First-principles data

ordered Hf0.25Zr0.75S2 (space group I-42m, no. 121), under 1.5 GPa pressure
functional: PBEsol
directionally averaged hole effective mass (harmonic mean): 0.389 m_e

ordered W0.5Mo0.5SeTe (space group P-6m2, no. 187)
functional: LDA
remark: doubtful
directionally averaged hole effective mass (harmonic mean): 0.899 m_e

Nb1 O6 Sr2 Ti1 (space group P4/mmm, no. 123)
functional: SevenNet-l3i5 (machine-learned potential)
Voigt–Reuss–Hill shear modulus: 81.06 GPa
aggregate Young's modulus Y (VRH): 208.6 GPa
second-order elastic constant C11: 308.7 GPa
second-order elastic constant C12: 95.09 GPa
second-order elastic constant C13: 91.64 GPa
second-order elastic constant C33: 294.3 GPa

Mo1 S1 Se1, 2D form
functional: vdW-DF-C09
directionally averaged hole effective mass (harmonic mean): 0.672 m_e

Ta3FeS6 (space group P6322), -1.5% uniaxial strain along [0001]
functional: AM05
magnetization M: 0.01 μB per atom

Al1 In2 N4 Y1 (space group Pm, no. 6)
functional: PBEsol
directionally averaged hole effective mass (harmonic mean): 1.443 m_e
Voigt–Reuss–Hill shear modulus: 46.85 GPa
aggregate Young's modulus Y (VRH): 126.3 GPa

51R-silicon carbide, +0.5% (0001) biaxial strain
functional: PBEsol
strain energy per atom: 0.927 meV per atom
mean in-plane normal stress in the tension-positive convention: 2.921 GPa

B6 In1 N7 (space group Fmm2, no. 42)
functional: GFN1-xTB (tight binding)
remark: doubtful
directionally averaged hole effective mass (harmonic mean): 1.873 m_e

ordered In0.5Al0.5Se (space group Cm, no. 8), +2% strain along [100], no Poisson relaxation
functional: GLLB-SC
calculated electronic band gap: 1.85 eV

Al11 Ni1 Ta4 (space group C222, no. 21), -2% (001) biaxial strain
functional: LDA
density of states N(E) averaged over approximately EF ± 0.4 eV: 0.376 states/eV per atom
strain energy per atom: 14.71 meV per atom
mean in-plane normal stress in the tension-positive convention: -8.066 GPa

Ga3 Sn5 (space group R-3m, no. 166)
functional: LDA
formation energy per atom: 0.15 eV per atom

Co1 Cu1 Mn2 Sb2 (space group R3m, no. 160)
functional: PET-OMat-S (machine-learned potential)
softest optical mode frequency at q = 0 (negative if unstable): 83.08 cm⁻¹